First-principles data

barium tantalum arsenide (Ba2TaAs3) [Cmcm], (100) surface plane, slab thickness = 12.8 Å / HISS (remark: doubtful: it includes the strain energy of another functional's geometry) / surface formation energy: 0.59 J m-2
ordered Sn0.5Ge0.5O2 [Pmmm], Bi-for-Ge substitution (Bi_{Ge}) (site 1 of 2), 1 out of 8 / rev-vdW-DF2 (remark: doubtful) / calculated widest gap in the density of states around E_F: 0.554 eV